crystal	method	remark	Eb at the lowest-energy site, relative to the free atom (positive = bound) [eV]	energy change from an adatom on the pristine sheet to the most stable site [eV]
one Sr atom on free-standing monolayer 1T-SnS2 with one S vacancy in the upper face	HSE06+rVV10 on r2SCAN+rVV10 geometries	the same calculation in r2SCAN+rVV10 missed its lab check	5.08	-1.32